Computed values

## Mg6SO3Se2 in P1, +3% biaxial strain in the (100) plane, other dimensions held
r2SCAN results
lowest zone-center optical phonon frequency (negative if imaginary): 79.45 cm⁻¹
one-third of the trace of the high-frequency dielectric tensor: 3.970
direction-averaged n(0): 1.993

## VCr2 in Fd-3m
LDA results
atomic volume: 11.9 Å^3/atom

## AgNiY2 in #38, [001]–[100] shear strain: +6.75%
PBEsol results
density of states N(E) averaged over approximately EF ± 0.2 eV: 0.664 states/eV per atom
mean magnitude of the group velocity on the Fermi surface: 3.899 10⁵ m/s
E(ε) − E(0): 8.502 meV per atom
τ: 1.897 GPa

## In4Co in #221
SOGGA results
atomic volume: 23.4 Å^3/atom

## HgPAs in #160
PET-OMat-S (machine-learned potential) results
remark: doubtful: it relaxed to a cell whose proportions differ from the given one's by over 8%; without LO-TO splitting
top zone-centre optical mode: 414 cm⁻¹

## IrNaF6 in #148, +3% [1-100] uniaxial strain, lateral dimensions fixed
HSE06 results
net spin moment: 0.25 Bohr magnetons per atom

## RuTi2 in #139
vdW-DF3-opt1 results
density of states N(E) averaged over approximately EF ± 0.2 eV: 0.974 states/eV per atom
mean magnitude of the group velocity on the Fermi surface: 3.180 10⁵ m/s

## RhTa in #123, with the lattice vectors of TaPt
BEEF-vdW results
remark: without LO-TO splitting
top zone-centre optical mode: 168 cm⁻¹